Simulation summary

| crystal | theory | C-H separation at the saddle point for the dissociating bond [angstrom] | ν_imag of the transition state (magnitude, slab frozen) [cm⁻¹] | q_ads(TS), net Bader charge [e] | ZPE correction to E_a,fwd [eV] |
|---|---|---|---|---|---|
| loss of one H atom from adsorbed HCHO to the Ir(100) surface, leaving HCO* and H* | rev-vdW-DF2 | 1.35 | 261 | -0.54 | -0.04 |